| Formula | Space group | Case | Functional | Remark | Result |
|---|---|---|---|---|---|
| theta-Al2O3 | - | H_i–V_O pair, charge 0, spin 1/2, on the O site with 3 Al at a mean 1.79 Å, about Cs symmetry, nucleus: O with 4 Al at 1.80 to 1.99 Å, 1.8 Å from the atom with the most spin, mean of 2 alike | DD-PBE0 on HSE06 geometries | this charge is never the stable one | isotropic ¹⁷O hyperfine coupling a -46.2 MHz; axial ¹⁷O hyperfine coupling b (A∥ = a + 2b) -5.38 MHz; quadrupole coupling eQVzz/h of ¹⁷O -0.82 MHz; net spin on the atom (in its Voronoi cell) 0.041 electrons |
| tetragonal SrTiO3 | I4/mcm | W on Ti's site, charge +1, spin 1/2, about C1 symmetry, nucleus: O with 1 W at 1.94 Å, 1 Ti at 2.03 Å and 2 Sr at 2.73 to 2.77 Å, 1.94 Å from the atom with the most spin | PBEsol on HSE06 geometries | some of the distortion may be the host's own | isotropic ¹⁷O hyperfine coupling a 1.39 MHz; axial ¹⁷O hyperfine coupling b (A∥ = a + 2b) -2.70 MHz; quadrupole coupling eQVzz/h of ¹⁷O -1.11 MHz; net spin on the atom (in its Voronoi cell) 0.025 electrons |
| hafnon (HfSiO4) | - | H_i–Si_Hf pair, charge 0, spin 1/2, about C1 symmetry, nucleus: O with 1 Si at 1.61 Å and 1 Hf at 2.05 Å, 2.47 Å from the atom with the most spin | r²SCAN on HSE06 geometries | this charge is never the stable one; in a test radical the isotropic part was over 25% off the all-electron value | isotropic ¹⁷O hyperfine coupling a -29.5 MHz; axial ¹⁷O hyperfine coupling b (A∥ = a + 2b) -6.20 MHz |
| HfO2 | Pca21 | F on O's site next to Mg on Hf's site, charge 0, spin 1/2, on the O site with 3 Hf at a mean 2.10 Å, about C1 symmetry, nucleus: O with 2 Hf at 2.00 to 2.09 Å and 1 Mg at 2.16 Å, 2.62 Å from the atom with the most spin | DFT-HSE06 | this charge is never the stable one; the electron may be partly the host's own | isotropic ¹⁷O hyperfine coupling a -9.51 MHz; axial ¹⁷O hyperfine coupling b (A∥ = a + 2b) -8.42 MHz; quadrupole coupling eQVzz/h of ¹⁷O -1.24 MHz; field-gradient asymmetry η 0.66; net spin on the atom (in its Voronoi cell) 0.047 electrons; net s spin on the atom (in its PAW sphere) 0.002 electrons |
| monoclinic ZrO2 | - | Ti_Zr–C_O pair, charge +1, spin 1/2, on the O site with 3 Zr at a mean 2.09 Å, about C1 symmetry, nucleus: O with 1 C at 1.37 Å, 1 Ti at 2.06 Å and 2 Zr at 2.38 to 2.61 Å, 1.37 Å from the atom with the most spin | DD-PBE0 on HSE06 geometries | this charge is never the stable one | isotropic ¹⁷O hyperfine coupling a -14.0 MHz; axial ¹⁷O hyperfine coupling b (A∥ = a + 2b) -19.4 MHz; quadrupole coupling eQVzz/h of ¹⁷O -6.58 MHz; net spin on the atom (in its Voronoi cell) 0.118 electrons |
| rutile SnO2 | - | Ru_Sn defect, charge 0, spin 1, about D2h symmetry, nucleus: O with 1 Ru at 2.01 Å and 2 Sn at 2.07 Å, 2.01 Å from the atom with the most spin, mean of 4 alike | r²SCAN on HSE06 geometries | in a test radical the isotropic part was over 25% off the all-electron value | isotropic ¹⁷O hyperfine coupling a -4.40 MHz; axial ¹⁷O hyperfine coupling b (A∥ = a + 2b) -6.18 MHz |
| Si2N2O | Cmc21 | Ni on Si's site, charge +1, spin 5/2, about C1 symmetry, nucleus: O with 1 Si at 1.61 Å and 1 Ni at 1.75 Å, 1.75 Å from the atom with the most spin | DFT-HSE06 | - | isotropic ¹⁷O hyperfine coupling a -14.4 MHz; axial ¹⁷O hyperfine coupling b (A∥ = a + 2b) -2.91 MHz; quadrupole coupling eQVzz/h of ¹⁷O -3.47 MHz; field-gradient asymmetry η 0.54; net spin on the atom (in its Voronoi cell) 0.255 electrons; net s spin on the atom (in its PAW sphere) 0.010 electrons |
| cubic Y2O3 | Ia-3, #206 | Ti_Y defect, charge +2, spin 1/2, on the Y site with 6 O at a mean 2.28 Å, about C1 symmetry, nucleus: O with 3 Y at 2.25 to 2.36 Å, with the most spin | DFT-HSE06 | - | isotropic ¹⁷O hyperfine coupling a -41.3 MHz; axial ¹⁷O hyperfine coupling b (A∥ = a + 2b) -121 MHz; quadrupole coupling eQVzz/h of ¹⁷O -14.8 MHz; field-gradient asymmetry η 0.06; net spin on the atom (in its Voronoi cell) 0.819 electrons; net s spin on the atom (in its PAW sphere) 0.011 electrons |